{"compound": "melt-quenched amorphous InGaZnO4 (quench rate 270 K/ps)", "system": "Ga atom (bonded to 4 O; to 5 O without the defect; 2.81 Å from the defect) at interstitial H (charge -1; as a hydroxyl; nearest metals Ga at 2.5 Å, Ga at 2.6 Å, Zn at 2.6 Å, In at 2.7 Å and Ga at 2.8 Å)", "method": "LAK on r2SCAN geometries", "remark": "such values missed their lab check; a learned potential made the glass; it may ionize in a larger cell; metals trap two of the electrons, and in HSE06 such forms are almost never as stable as charge +1; includes a lasting rearrangement of the glass", "NQCC C_Q for Ga-71 [MHz]": -15.5}